First-principles data

The (11-20) facet of Pb3Se5Sn2 in R-3m (4.3 Å film) was studied in PBEsol, where its VBM depth below vacuum equals 4.66 eV.
Within HSE06, the (110) facet of RuTa2 in P4/mmm (9.0 Å film) (remark: doubtful: it includes the strain energy of another functional's geometry) is found to have a surface energy of 2.69 J m-2.
MgP4Si2Zn in I-4 was studied in HSE06, where its volume per atom equals 19.9 Å³/atom.
Al2Pd3Zn2 in R-3m was studied in HSE06, where its electronic DOS in a window of about ±0.2 eV centered on the Fermi energy equals 0.200 states/eV per atom.
Within r2SCAN, a neutral Fe-on-Ga antisite (next to 5 Fe, 5 Ga and 2 Sc) in ScFe5Ga7 in Imm2 (26-atom cell) is found to have an electronic DOS in a window of about ±0.4 eV centered on the Fermi energy of 0.455 states/eV per atom, a spin polarization near EF of -10.93 %, a total spin magnetic moment of the cell of 24.88 Bohr magnetons and a highest spin magnetic moment among all atomic sites of 2.788 Bohr magnetons.
Ba2SnSiGe2 in Pc was studied in r2SCAN, where its average distance from Si to its 3 nearest neighbors equals 2.653 Å and its average distance from Sn to its 3 nearest neighbors equals 2.736 Å.
Within HISS, Al2CuTi in R-3m is found to have a theoretical band gap of 0.00 eV.
A Bi_Si center in O8SiSn6 in F-43m (1 in 4) was studied in PBEsol (remark: doubtful: the cell's symmetry or starting geometry may have kept it from a lower structure), where its substitution energy E_sub equals 6.48 eV.
Ta2Mo in P-3m1 was studied in r2SCAN, where its volume per atom equals 17.1 Å³/atom.
Within MACE-MPA-0+D3(BJ) (machine-learned potential), a neutral S vacancy (site 1 of 2) in AgAuS2 in P21/c (32-atom cell, from the pure elements) is found to have a defect formation energy of 1.55 eV.
The (101) surface of Sr5Mg4Zn in P4/mmm (11.9 Å film) was studied in MACE-MPA-0 (machine-learned potential), where its surface energy equals 0.49 J m-2.
A neutral V_Ga center (site 5 of 6) in As7Ga6In in Cm (42-atom cell) was studied in vdW-DF2 (remark: doubtful: the moment doesn't fit the electron count, so bands are partly filled on this k-mesh), where its total spin magnetic moment of the cell equals 0.590 Bohr magnetons and its highest spin magnetic moment among all atomic sites equals 0.090 Bohr magnetons.
Co3MoTi4 in P4/mmm was studied in PBEsol, where its bulk elastic modulus equals 190 GPa.
Within r2SCAN, an In_Pb center (site 1 of 3) in O12Pb3SrTi4 in Amm2 (1 in 6) is found to have a substitution energy E_sub of 0.94 eV.
Within r2SCAN, a Cl_O center in CaO6PtRa2 in Fm-3m (1 in 24) is found to have an electronic DOS in a window of about ±0.4 eV centered on the Fermi energy of 0.646 states/eV per atom.
Within HSE06, the (11-20) surface of Mg2Pb2SnS5 in R-3m (7.9 Å film) is found to have a theoretical direct band gap of 2.284 eV.
Within r2SCAN, an Al_Fe center in FePt4 in R-3m (1 in 7) is found to have an electronic DOS in a window of about ±0.4 eV centered on the Fermi energy of 0.941 states/eV per atom, a spin polarization near EF of -9.03 %, a total spin magnetic moment of the cell of 23.5 Bohr magnetons and a highest spin magnetic moment among all atomic sites of 3.172 Bohr magnetons.
Within PBEsol, a neutral V_Pb center (site 1 of 6) in ordered PbSe0.375Te0.625 in Pmm2 (32-atom cell) is found to have a theoretical widest DOS gap near the Fermi level EF of 0.573 eV and a theoretical E_gap (HOMO-LUMO) of 0.000 eV.
Within PBE0, a Se_I center in ClI2Li3 in Imm2 (1 in 10) is found to have a theoretical widest DOS gap near the Fermi level EF of 3.227 eV, a theoretical E_gap (HOMO-LUMO) of 2.423 eV, a total spin magnetic moment of the cell of 1 Bohr magnetons and a highest spin magnetic moment among all atomic sites of 0.564 Bohr magnetons.
Within r2SCAN, the (11-20) facet of AlVW in P3m1 (4.3 Å film) is found to have a work function of 4.56 eV.
The (001) facet of AuZn in P213 (10.0 Å film) was studied in HSE06, where its theoretical band gap equals 0.00 eV. In the lab, bulk AuZn (CsCl type, Pm-3m) shows a band gap of 0 eV (a metal, no gap).
Au3S3SeTa in R3m was studied in r2SCAN, where its bulk elastic modulus equals 36 GPa.
Within HSE06, a neutral Br vacancy (site 1 of 2) in Na2YTlBr6 in R3 (40-atom cell) is found to have a theoretical widest DOS gap near the Fermi level EF of 3.199 eV, a theoretical E_gap (HOMO-LUMO) of 1.079 eV, a total spin magnetic moment of the cell of 1 Bohr magnetons and a highest spin magnetic moment among all atomic sites of 0.162 Bohr magnetons.
An As_N center (site 1 of 6) in CN6Nb4Ta3 in P3m1 (4.17% As) was studied in r2SCAN, where its electronic DOS in a window of about ±0.4 eV centered on the Fermi energy equals 0.259 states/eV per atom.